Sc2O2Te (space group I4/mmm)
functional: PBE
lowest optical phonon at the zone centre (negative if imaginary): 48.82 cm⁻¹

SnCdSi2O7 (space group C2)
functional: SevenNet-0 (machine-learned potential)
lowest optical phonon at the zone centre (negative if imaginary): 42.33 cm⁻¹